Within r2SCAN, Sb on C's site in NbC (Fm-3m) (rich limits set by the pure elements or spontaneous vacancies, ignoring other compounds) (remark: not checked against measurements) is found to have a Sb impurity formation energy in the Nb-rich limit, referenced to bulk Sb of 7.09 eV and a Sb impurity formation energy in the C-rich limit, referenced to bulk Sb of 7.16 eV.
Within r2SCAN+rVV10 on rescaled r2SCAN geometries, bromine trapped by the iridium vacancy in IrSi (Pnma, orthorhombic) (Br adjacent to 6 Si and 1 Ir, including the cost of creating the vacancy, HBr as Br source with H2 as by-product, elemental reservoir for the removed Ir) (remark: not checked against measurements) is found to have an E_sol (no ZPE) of 4.68 eV and a solution energy including r2SCAN zero-point energy of 4.68 eV.
A Sn substitutional on Ir in IrO2 (P4_2/mnm, tetragonal) was studied in PBEsol on r2SCAN geometries (remark: not checked against measurements), where its dissolution energy of Sn with elemental bulk Sn and Ir as reference states equals -1.90 eV.
A Sb substitutional on C in Ta2C (P-3m1, trigonal) (element-rich limits at μi = μi(pure element) or where a vacancy formation energy reaches zero, other compounds neglected) was studied in PBEsol on r2SCAN geometries (remark: not checked against measurements), where its Sb impurity formation energy in the Ta-rich limit, referenced to bulk Sb equals 6.62 eV and its Sb impurity formation energy in the C-rich limit, referenced to bulk Sb equals 8.62 eV.